Simulation summary

* KMnF4·H2O (C2/c, #15), (10-1) surface, outermost layer H, subsurface HO: r2SCAN+U tensile surface stress averaged over directions 0.0 N/m
* AlB2-type U2Ti, (0001) surface, outermost layer half a plane of Ti, subsurface 2 U: r2SCAN meta-GGA tensile surface stress averaged over directions 1.1 N/m
* SrCaSn (Pnma, #62), (100) surface, outermost layer Sr, subsurface Ca: r2SCAN meta-GGA tensile surface stress averaged over directions 0.6 N/m
* SrMg2Pd (Cmcm, #63), (100) surface, outermost layer SrMg2Pd, subsurface SrMg2Pd: r2SCAN meta-GGA tensile surface stress averaged over directions 0.6 N/m
* Sr3Al2O6 (I4/mmm, #139), (101) surface, outermost layer AlO, subsurface O: r2SCAN meta-GGA tensile surface stress averaged over directions 2.6 N/m
* Mo3N2 (R-3m, #166), (01-12) surface, outermost layer N, subsurface Mo: r2SCAN meta-GGA tensile surface stress averaged over directions 3.4 N/m
* ordered Sr0.5Ca0.5Te (R-3m, #166), (10-17) surface, outermost layer half a plane of Ca, subsurface Te: r2SCAN+rVV10 tensile surface stress averaged over directions 0.1 N/m
* GdAl (Cmcm, #63), (110) surface, outermost layer Gd, subsurface Al: r2SCAN meta-GGA tensile surface stress averaged over directions 0.8 N/m
* rock-salt EuS (Fm-3m, #225), (100) surface, outermost layer EuS, subsurface EuS: r2SCAN+rVV10 tensile surface stress averaged over directions 0.6 N/m
* La3PdAl3Ge2 (P-62m, #189), (10-10) surface, outermost layer La, subsurface Ge: r2SCAN meta-GGA tensile surface stress averaged over directions 0.9 N/m
* Sc3S2 (R-3m, #166), (01-15) surface, outermost layer Sc, subsurface S, Sc and S: r2SCAN meta-GGA tensile surface stress averaged over directions 1.2 N/m
* HfFeP (Pnma, #62), (001) surface, outermost layer Fe, subsurface P: r2SCAN meta-GGA tensile surface stress averaged over directions 1.0 N/m